## SnPtSe4, sheet
r²SCAN results
VBM depth below vacuum: 5.78 eV

## CoZrP2 (P4/nmm)
GGA-PBEsol results
electronic DOS in a window of about ±0.4 eV centered on the Fermi energy: 0.623 states/eV per atom

## hexagonal ordered In0.5Ga0.5S0.5Se0.5 (P-6m2), chlorine incorporated on the selenium sublattice, 1 in 8
rVV10 results
unit-cell parameter a: 3.906 Å
cell length c: 16.18 Å
⟨d_NN⟩ (dopant site, 3-fold coordination): 2.615 Å
change in average atomic volume: 0.122 %

## tetragonal IrCuAl4 (I422), (100) face, 12.1 Å film
PET-MAD-S 1.6 (machine-learned potential) results
surface energy σ: 1.80 J/m²